Simulation summary

Formula  Case  Functional  Remark  E_mix (reference: TaS2 and TaSe2 sheets of the same type) [meV atom⁻¹]
TaSeS  2D sheet  DFT-PBEsol  doubtful: the cell and its end members may not have kept one structure  -8.274
Ta3Se4S2  2D sheet  revPBE  doubtful: it includes the strain energy of another functional's geometry  -3.565
Ta2SeS3  2D sheet  DFT-PBE  doubtful: it includes the strain energy of another functional's geometry  -3.363
Ta3Se5S  sheet  DFT-PBEsol  doubtful: the cell and its end members may not have kept one structure  -2.389